First-principles data

According to r2SCAN, a nickel substitutional on iridium (NiIr) in tetragonal Al4IrEuSi2 in P4/mmm (1/4 substitution) has a density of states within about 0.4 eV of the Fermi level of 0.410 states/eV per atom, a spin polarisation near the Fermi level of 48.82 %, a net spin moment of the cell of 27.51 μB and a largest spin moment on one atom of 6.830 μB. At the rev-vdW-DF2 level, TaSe2 in P-6m2 shows a density of states within about 0.4 eV of the Fermi level of 0.662 states/eV per atom. According to LDA, tetragonal V2BaP2 in I4/mmm has a density of states within about 0.4 eV of the Fermi level of 0.710 states/eV per atom. According to r2SCAN, a neutral arsenic-on-scandium antisite defect (AsSc) (next to 3 As and 3 S) in triclinic Sc6SbAs3S2 in P-1 (36-atom supercell) has a density of states within about 0.4 eV of the Fermi level of 0.328 states/eV per atom.